{"formula": "aqueous cleavage of the Hf-N bond of Hf(NH2)3-NHHf(NH2)3 (a cluster model of a nitrogen-rich nitride of Hf) by HCl", "case": "extra explicit H2O: 3, etchant: 1 mol/L, preassociated, pathway: metal binds incoming ligand first", "xc": "r2SCAN-D4/SMD//B3LYP-D4", "remark": "this method missed its lab check; the change with temperature is unreliable; rough, as its top isn't a saddle; the metal has fewer neighbors than in many solids, so may react far more easily than its film; the metal may hold too few waters; ωB97M-V's barriers on metals are below measured ones; forms with a further bridge, which can be much lower, were left out", "log10 of the Eyring rate per bond in s⁻¹ (80 °C, 1 mol/L of preassociated etchant)": 5.6}